First-principles data

## TbOH in F$\bar{4}$3m, #216
DFT-PBE results
modulus of rigidity: 74 GPa
Young modulus: 186 GPa

## Li3FeN2 in Ibam
r2SCAN+rVV10 results
modulus of rigidity: 77 GPa
Young modulus: 183 GPa

## Pt$_{2}$Sb in I4/mmm, #139
DFT-r2SCAN results
modulus of rigidity: 53 GPa
Young modulus: 143 GPa

## TmCoIn5 in P4/mmm
DFT-PBE results
modulus of rigidity: 33.1 GPa
Young modulus: 85 GPa